crystal & symmetry & system & method & remark & result \\
\hline
ordered Ga$_{0.25}$Al$_{0.75}$P & No. 215 & bismuth on the aluminum site, an ordered alloy & DD-RSH-CAM & - & PL band width W(300 K) for hole capture by the 0 state 0.24 eV \\
zircon (ZrSiO$_{4}$) & - & manganese dopant on a silicon site (Mn$_{Si}$) & HSE06 & this method missed its lab check on levels & PL band width W(300 K) for electron capture by the 0 state 0.91 eV \\